DFT results

| Crystal | Case | Functional | Remark | C_Q(¹⁷O) [MHz] |
|---|---|---|---|---|
| amorphous form of InGaZnO4 | O atom (bonded to 2 Ga and 1 Zn; 3.28 Å from the defect) at an O vacancy holding one H (charge +1; as H on metal; the missing O was bonded to 1 In, 1 Ga and 1 Zn; nearest metals Zn at 2.0 Å, Ga at 2.0 Å, In at 2.5 Å, Ga at 2.7 Å and Ga at 3.1 Å) | LAK on r²SCAN geometries | such values missed their lab check; a learned potential made the glass | 5.72 |